Computed values

- Si(100)-(2×1):H with one H per dimer Si atom, one impact of a neutral 5 eV H atom, incident along the normal, on a line that passes 1.92 Å from Si 1.2 Å below the top and 0.14 Å from Si 2.5 Å below the top, slab at 0 K, at the moment of the greatest force on the projectile: PBEsol on r2SCAN geometries (remark: not checked against measurements; one trajectory, not a mean) relative potential energy (reference: substrate at rest, projectile far from the surface) 4.41 eV
- non-crystalline SiO2 with F, in reconstructed form, one impact of a neutral 25 eV Xe atom, incident along the normal, aimed at a point 0.1 Å from the highest Si atom, on a line that passes 0.89 Å from F 0.8 Å above the top and 0.10 Å from Si 0.4 Å below the top, slab at 0 K, at the moment of the greatest force on the projectile: r2SCAN+rVV10 on r2SCAN geometries (remark: not checked against measurements; one trajectory, not a mean; a learned potential made the glass) relative potential energy (reference: substrate at rest, projectile far from the surface) 10.62 eV
- β-phase Si3N4(0001) functionalized with 6.0 NH2 nm⁻² and 6.0 NH nm⁻², one impact of a neutral 50 eV Ar atom, incident along the normal, aimed at a point 0.1 Å from the highest Si atom, on a line that passes 0.52 Å from H 0.9 Å above the top and 0.98 Å from N at the top, slab at 0 K, at the moment of the greatest force on the projectile: PBEsol on r2SCAN geometries (remark: not checked against measurements; one trajectory, not a mean) relative potential energy (reference: substrate at rest, projectile far from the surface) 22.09 eV
- fluorinated m-HfO2(-111) slab with F coverage of 18.3 nm⁻², one impact of a neutral 5 eV Cl atom, incident along the normal, aimed at a point 0.1 Å from the highest Hf atom, on a line that passes 0.54 Å from F 1.8 Å above the top and 0.10 Å from Hf at the top, slab at 0 K, at the moment of the greatest force on the projectile: r2SCAN+rVV10 on r2SCAN geometries (remark: not checked against measurements; one trajectory, not a mean) relative potential energy (reference: substrate at rest, projectile far from the surface) 2.00 eV
- Mo(110) with 0.5 ML O in threefold hollows, (2×1), one impact of a neutral 25 eV Ar atom, incident along the normal, aimed at a point 0.1 Å from the middle of the widest gap between the top atoms, on a line that passes 1.57 Å from Mo 0.1 Å below the top and 1.60 Å from Mo 0.1 Å below the top, slab at 0 K, at the moment of the greatest force on the projectile: r2SCAN meta-GGA (remark: not checked against measurements; one trajectory, not a mean) relative potential energy (reference: substrate at rest, projectile far from the surface) 14.06 eV